Compound; Case; Functional; Remark; Ns↑ − Ns↓ in the atom's PAW sphere [electrons]; p contribution to the atom's net spin in its projector augmented-wave (PAW) sphere [electrons]
amorphous InGaZnO4 of low density (4.75 g/cm³); "O atom (neighbours Ga at 1.86 Å (which has 3 O), Zn at 2.01 Å (4 O), In at 2.22 Å (5 O); 3.04 Å from the defect) at an O vacancy (charge +1; the missing O was bonded to 2 In and 1 Ga; nearest metals Ga at 1.8 Å, In at 2.3 Å, In at 2.6 Å, Zn at 2.7 Å and Ga at 3.1 Å)"; DFT-r2SCAN; "a learned potential made the glass; this form is never the stable one in HSE06"; 0.005; 0.062